## bare Cu(111) versus amorphous SiO2 with 4.1 OH per nm², initial uptake of HfI4 after the inhibitor butanethiol (100 Pa; a layer with a one-molecule gap in each cell wherever it stays), precursor at 10 Pa
transition-state theory on rev-vdW-DF2//r²SCAN+rVV10 (no better than guessing on published processes) results
remark: this method missed its lab check on sticking probabilities; first steps on ideal surfaces, not a film's selectivity; one patch of a glass that a learned potential made; the limits are for a further step that takes 1 s or no time; the reference surface relaxed to a lower form; the slab has a lower form; this approach missed its lab check on selectivity; uptake on Cu(111) is rough
lower bound on log10 of the ratio of uptake rates, Cu(111) to SiO2, at 150 °C: -19.5
lower bound on log10 of the ratio of uptake rates, Cu(111) to SiO2, at 250 °C: -19.1
upper bound on log10 of the uptake-rate ratio, Cu(111) to SiO2, at 150 °C: -16.1
upper bound on log10 of the uptake-rate ratio, Cu(111) to SiO2, at 250 °C: -14.1